Calculated properties

A vanadium-on-Ti substitution (site 1 of 2) in Ti3C2O (C2/m) (1-in-18 replacement) was studied in r²SCAN+SOC, where its near-Fermi-level density of states (DOS, window half-width ≈ 0.4 eV) equals 0.339 states/eV per atom.
Au substituting for Ru in hcp Ru (P63/mmc) (1 in 36) was studied in PBEsol, where its near-Fermi-level density of states (DOS, window half-width ≈ 0.4 eV) equals 0.782 states/eV per atom.
Within optPBE-vdW, Sc8SnSb5 (I-4) is found to have a near-Fermi-level density of states (DOS, window half-width ≈ 0.4 eV) of 0.961 states/eV per atom.
Within HSE06, a neutral V(Co) center in CaCoMnGe2 (I-4m2) (supercell size: 25 atoms) is found to have a near-Fermi-level density of states (DOS, window half-width ≈ 0.4 eV) of 0.282 states/eV per atom, a spin polarisation in the vicinity of the Fermi level of 26.75 %, a total spin magnetic moment of the cell of 26.22 Bohr magnetons and a largest local spin magnetic moment μ_spin of 3.929 Bohr magnetons.
Within HSE12s, a neutral Mn(P) center in MnMoP2 (P6_3/mmc) (supercell size: 32 atoms) is found to have a near-Fermi-level density of states (DOS, window half-width ≈ 0.4 eV) of 0.318 states/eV per atom, a spin polarisation in the vicinity of the Fermi level of -42.65 % and a largest local spin magnetic moment μ_spin of 3.846 Bohr magnetons.
Within PBEsol, Ca2MgCu4 (I4/mcm) is found to have a near-Fermi-level density of states (DOS, window half-width ≈ 0.4 eV) of 0.455 states/eV per atom.
Within r²SCAN+rVV10, a neutral Ti-on-Zr antisite in ZrTi3Fe4 (P4/mmm) (32-atom cell) (remark: doubtful) is found to have a near-Fermi-level density of states (DOS, window half-width ≈ 0.4 eV) of 0.378 states/eV per atom.
Within r2SCAN, Sn substituting for Mo in A15 Mo3Ge (Pm-3n) (1 in 24) is found to have a near-Fermi-level density of states (DOS, window half-width ≈ 0.4 eV) of 0.514 states/eV per atom.